| formula | symmetry | system | theory | hole effective mass (harmonic mean over directions) [m₀] |
|---|---|---|---|---|
| orthorhombic ZrHfLaCsO6 | Amm2 | superlattice with a 2 + 2 repeat | DFT (PBE) | 1.482 |
| Sn4SSe2Te | Pm | - | DFT (LDA) | 0.377 |